Simulation summary

| Compound | System | Functional | Remark | Lowest Hirshfeld spin population on one F atom | Highest Hirshfeld spin population on one F atom |
|---|---|---|---|---|---|
| gaseous Si(nPr)F3⁻ | doublet, anion of: trifluoro(propyl)silane | ωB97X-D3(BJ) | the ion is at best metastable | 0.03 | 0.10 |
| gaseous AsOF3⁻ | doublet, anion of: trifluorooxoarsenic | ωB97X-D3(BJ) | - | 0.04 | 0.17 |
| gaseous RhOF2⁻ | triplet, anion of: difluorooxorhodium | ωB97X-D3(BJ) | - | 0.03 | 0.10 |
| gaseous SiEtF3⁻ | doublet, anion of: ethyltrifluorosilane | ωB97X-D3(BJ) | the ion is at best metastable | 0.03 | 0.10 |